Within r²SCAN+rVV10, the reaction O-VO(OiPr)2* → O-VHO(OiPr)* + Me2C=O (β-hydride elimination; following O-H* + VO(OiPr)3 → O-VO(OiPr)2* + iPrOH; the grafted V is bonded to one O of the surface) on hydroxylated α-cristobalite SiO<sub>2</sub>(101) with 4.9 single silanols per nm² (1.63 nm² surface cell) (remark: not checked against measurements) is found to have an energy of reaction to the separated products of 2.62 eV, a ΔE<sub>rxn</sub> (separated products, best site found) of 2.45 eV, a reaction energy to the adsorbed products, before desorption of 1.68 eV and an energy required to desorb the gaseous product of 0.94 eV.
Ca on Ga's site next to S on N's site in wurtzite GaN (P63mc) (net spin 1 μB at charge +1 and 0 μB at charge 0) was studied in HSE06 (remark: such values missed their lab check), where its structural relaxation energy of the q = +1 state from the atomic positions of the q = 0 state equals 0.45 eV, its Huang–Rhys factor S for relaxation in charge state +1 from the geometry of charge state 0 equals 12, its effective vibrational energy ħΩ of the charge +1 state along the +1/0 configuration coordinate equals 30 meV, its structural relaxation energy of the q = 0 state from the atomic positions of the q = +1 state equals 0.62 eV, its Huang–Rhys factor S for relaxation in charge state 0 from the geometry of charge state +1 equals 16 and its effective vibrational energy ħΩ of the charge 0 state along the +1/0 configuration coordinate equals 34 meV.
Within PBEsol ΔSCF on r²SCAN+rVV10 geometries, a surface O atom (bonded to 2 Hf, and to Ti of the adsorbate; 0.1 Å above the adsorbate-free surface's top heavy atom) beside the adsorbed product of the step Ti(OiPr)4 → Ti(OiPr)3* + OiPr* on clean (-111) face of HfO<sub>2</sub> in the monoclinic phase (coverage 0.76 × 10¹⁴ cm⁻²) (remark: its lab check passed, but had no case like this; the product may have lower forms) is found to have an O 1s core ionization energy (relative to the vacuum level of the surface with no adsorbate, calibrated using one experimental peak) of 535.38 eV and a ΔBE(O 1s) vs. the substrate peak of -0.27 eV.
Within binary-encounter-Bethe (BEB) theory on G0W0 levels//ωB97X-D3(BJ), gaseous SiH2(NsBu2) (name: (di-sec-butylamido)dihydridosilicon) (remark: not checked against measurements) is found to have a Maxwellian electron-impact ionization rate coefficient at T<sub>e</sub> = 2 eV of 1e-15 m³/s, a Maxwellian electron-impact ionization rate coefficient at T<sub>e</sub> = 3 eV of 6.9e-15 m³/s, a Maxwellian electron-impact ionization rate coefficient at T<sub>e</sub> = 5 eV of 4.2e-14 m³/s and a Maxwellian electron-impact ionization rate coefficient at T<sub>e</sub> = 10 eV of 2.1e-13 m³/s.
A top In atom (originally bonded to 3 O and 3 F) carrying 2 OH (the surface has 2 F fewer) on fluorinated bixbyite In2O3(111), with 3.4 F per nm² (1.78 nm² cell) was studied in r²SCAN+rVV10, where its q<sub>Bader</sub>(In) equals 1.99 e, its total Bader charge on the ligands equals -1.34 e, its outward displacement of the In atom equals 0.03 angstrom, its shortest bond length between the In atom and the surface equals 2.12 angstrom and its number of surface atoms still bonded to the In atom equals 4.
perovskite CaTiO3 with 1 Zn for Ti and 2 La for Ca in 8 formula units (lowest arrangement found, stress-free, space group P1) was studied in DD-PBE0 on r²SCAN+rVV10 geometries (remark: not checked against measurements), where its computed bandgap energy equals 3.3 eV.
NH<sub>3</sub>* + F* → NH<sub>2</sub>* + HF* over Ru(0001) at an F precoverage of 11.8 per nm² (surface cell area 1.02 nm²) was studied in RPBE//rev-vdW-DF2, where its activation energy relative to the separately adsorbed reactants equals 1.58 eV.
Within transition-state theory with Eckart tunneling on ωB97M-V//ωB97X-D3(BJ), the gas-phase formation of HfCl<sub>2</sub>I<sub>2</sub> and HCl from HfCl<sub>3</sub>I and HI by protonolysis (remark: this method missed its lab check on rates) is found to have a log₁₀ reaction probability per collision (100 °C, high-pressure limit) of -10.0, a log₁₀ reaction probability per collision (200 °C, high-pressure limit) of -8.6, a log₁₀ reaction probability per collision (300 °C, high-pressure limit) of -7.7 and a log₁₀ reaction probability per collision (400 °C, high-pressure limit) of -7.1.
scission of surface-bound CC(O)CC(O)O into surface-bound OC(O)CCO and a carbon adatom on Ir(100) was studied in rev-vdW-DF2 (remark: not checked against measurements), where its ΔE<sub>r</sub> (each adsorbed species calculated separately) equals -0.26 eV.
Within DD-PBE0 on HSE06 geometries, a substitutional magnesium impurity at the aluminum site next to a substitutional magnesium impurity at the aluminum site (MgAl–MgAl) in wurtzite aluminium nitride (charge +1, spin 3/2, about C1 symmetry, nucleus: N with 2 Al at 1.87 to 1.88 Å and 2 Mg at 2.05 to 2.09 Å, with the most spin) is found to have an a<sub>iso</sub>(¹⁴N) of 4.35 MHz, a ¹⁴N dipolar HFCC A<sub>dip</sub> (A∥ = A<sub>iso</sub> + 2A_dip) of 10.2 MHz, a ¹⁴N NQCC of 5.30 MHz and an atomic spin population (Voronoi partitioning) of 0.678 electrons.
Within LAK on r²SCAN geometries, an O atom (bonded to 3 Ga; 2.64 Å from the defect) at an O vacancy (charge 0; the missing O was bonded to 3 Ga; nearest metals Ga at 1.5 Å, Ga at 1.6 Å, Ga at 2.1 Å, Ga at 3.2 Å and Ga at 3.4 Å) in amorphous Ga<sub>2</sub>O<sub>3</sub> (a-Ga<sub>2</sub>O<sub>3</sub>) (remark: such values missed their lab check; a learned potential made the glass) is found to have an oxygen-17 quadrupolar coupling C_Q of 6.79 MHz.
Boron hopping between interstitial positions in V<sub>2</sub>N (divanadium nitride) (P-31m, no. 162) (fast-diffusion direction, which lies in the (001) plane, B<sub>2</sub>H<sub>6</sub>/H<sub>2</sub> atmosphere at 1 bar per gas, dilute-limit model excluding compound formation) was studied in r²SCAN + harmonic transition-state theory (remark: not checked against measurements; the lowest interstitial has a host atom off its site, which may take a high barrier to reach; in the undisturbed crystal it would dissolve less, bind to vacancies more strongly and perhaps move faster; one saddle of the network is mostly a move of host atoms, with an assumed prefactor; beyond the dilute limit, so only a formal value), where its log₁₀[Φ/(atoms m⁻¹ s⁻¹)] at 400 °C equals 5.1 and its log₁₀[Φ/(atoms m⁻¹ s⁻¹)] at 800 °C equals 13.5.
Within B2GP-PLYP-D3(BJ)//ωB97X-D3(BJ), the gas-phase dissociative electron attachment e⁻ + Zn(dmp)2 → Zn(dmp)⁻ (rearranged) + dmp (dmp: 3-dimethylaminopropyl) (remark: not checked against measurements) is found to have a 0 K thermochemical threshold energy of 2.86 eV.
An F atom (bonded to 3 La of the surface) of reacted HF (split into F (on La) and H (on O)) on bare hexagonal La2O3(0001) (coverage 0.83 per nm²) was studied in r²SCAN ΔSCF on r²SCAN+rVV10 geometries (remark: its lab check passed, but had no case like this; other products may be lower; a little less sure, as it converged slowly), where its F 1s core ionization energy (relative to the vacuum level of the surface with no adsorbate, calibrated using one experimental peak) equals 688.00 eV.
Within HISS + one-dimensional multiphonon theory with HSE06 coupling, a tin substitutional next to the fluorine interstitial (Sn<sub>Si</sub>–F<sub>i</sub>) in diamond cubic elemental silicon (Fd-3m, no. 227) (N↑ − N↓ equivalent to 1 μB at q = 0 and 0 μB at q = -1, higher-lying local minimum at q = 0) (remark: one charge is never the lowest (negative U); other routes probably dominate; such values missed their lab check badly, and real capture can be far faster) is found to have a direct NMP electron capture cross section, 300 K, charge state 0 of 6.9e-23 cm².
Within r²SCAN+rVV10, a C atom (in CH3; bonded to 3 H, and to 3 Cu of the surface) of the adsorbed product of the step AlMe2(OiPr) → AlMe(OiPr)* + Me* on bare Cu(111) slab (coverage 1.14 × 10¹⁴ cm⁻²) (remark: the product may have lower forms) is found to have a d_C-H of 1.10 angstrom, a d<sub>min</sub>(C_ads–Cu_surf) of 2.20 angstrom, a length of the longest bond from carbon to surface copper of 2.21 angstrom and a z coordinate relative to the highest non-hydrogen atom of the slab without adsorbate of 1.7 angstrom.
Within optB88-vdW//rev-vdW-DF2, N<sub>2</sub>O adsorbed on (111)-oriented rhodium after prior adsorption of 1.9 C₅H₅ groups per nm² (surface cell area 1.57 nm²) (remark: the same calculation in rev-vdW-DF2 missed its lab check on clean surfaces) is found to have an adsorption energy (negative values indicate binding) of -0.85 eV.
An In atom (bonded to 4 O at 2.03 to 2.15 Å) in amorphous In-Zn oxide (In:Zn = 2:1) (defect-free, quenched sample 8) was studied in HSE06 on r²SCAN geometries (remark: such values missed their lab check, which had only other elements; a learned potential made the glass), where its indium-115 quadrupolar coupling C_Q equals -352 MHz.
Within r²SCAN+rVV10, the reaction N-H* + Mg(EtCp)2 → N-Mg(EtCp)* + EtCpH (first ligand exchange) on β-Si<sub>3</sub>N<sub>4</sub>(0001) surface with 6.0 NH<sub>2</sub>/nm² and 6.0 NH/nm² (1.50 nm² supercell) is found to have a Hirshfeld charge Q<sub>Hirsh</sub> (reacting H, TS) of 0.05 e, a Hirshfeld charge Q<sub>Hirsh</sub> (reacting Mg, TS) of 0.48 e, an energy of the slab's highest occupied state with respect to vacuum after reaction and desorption of any gaseous byproduct of -4.96 eV, a lowest unoccupied orbital energy of the slab on the vacuum scale after the step, once any gaseous product has left of -1.13 eV and a net change over the step in the simulation cell's out-of-plane dipole (positive outwards, initial surface to final surface, any gas-phase product removed) of -0.59 e Å.
The band of the Al-C stretch of C bonded to Al and O (one mode per cell) at the reacting site after the step Ru(dmbd)(CO)3 → Ru(dmbd)(CO)2* + CO* (dmbd = 2,3-dimethylbutadiene) on bare aluminum (111) substrate (cell area 1.1 nm²) was studied in rev-vdW-DF2 (remark: such values missed their lab check in r2SCAN+rVV10; the product may have lower forms), where its band position (harmonic approximation) equals 392 1/cm.
A Zn atom (neighbours O at 1.94, 1.96, 2.01 and 2.10 Å; nearest metal Zn at 2.90 Å; 2.44 Å from the defect) at interstitial H (charge +1; as a hydroxyl; nearest metals Zn at 2.4 Å, Zn at 2.4 Å, In at 2.5 Å, In at 2.6 Å and In at 2.7 Å) in amorphous In-Ga-Zn-O (In:Ga:Zn = 2:1:3) was studied in LAK on r²SCAN geometries (remark: such values missed their lab check; a learned potential made the glass), where its ⁶⁷Zn NQCC (C_Q) equals 30.7 MHz and its asymmetry η<sub>Q</sub> of the quadrupole coupling tensor equals 0.56.
A substitutional aluminum impurity at the zinc site next to a substitutional tin impurity at the zinc site (AlZn–SnZn) in zincite (zinc monoxide) (charge +1, Cs symmetry, local vibrational mode: the 7th highest of 7, in a phonon gap) was studied in r²SCAN (remark: the structure may be metastable in r2SCAN), where its squared amplitude of the normalized mass-weighted eigenvector on an O atom close to the defect equals 0.03 and its angle between the c axis and the displacement of the defect Al atom equals 21 degrees.
Within HSE06 on r²SCAN geometries, an O atom (bonded to 2 In and 1 Ga at 1.88 to 2.26 Å) in amorphous In-Ga-Zn oxide (In:Ga:Zn = 3:2:1) (defect-free, quenched sample 5) (remark: such values missed their lab check; a learned potential made the glass) is found to have an oxygen-17 quadrupolar coupling C_Q of 4.87 MHz.
Within r²SCAN, an H on metal at an O vacancy holding one H (charge +1) in amorphous In-Ga-Zn oxide (In:Ga:Zn = 2:3:1) (remark: such values missed their lab check, which had only other elements; a learned potential made the glass; some sites include a lasting rearrangement of the glass) is found to have an unsigned quadrupolar coupling C_Q of the ²H nucleus, average of 24 sites of 0.065 MHz, a min. absolute ²H QCC (C_Q, 24 sites) of 0.025 MHz, a largest ²H NMR quadrupolar coupling magnitude C_Q in a set of 24 sites of 0.100 MHz, a ²H NQCC (C_Q) magnitude scatter (1σ, N = 24 sites) of 0.018 MHz, a mean absolute value of C_Q(H-2) over the 3 sites bonded to 2 Ga of 0.074 MHz and an average absolute quadrupolar coupling constant C_Q of H-2, 15 sites bonded to 1 In and 1 Ga of 0.071 MHz.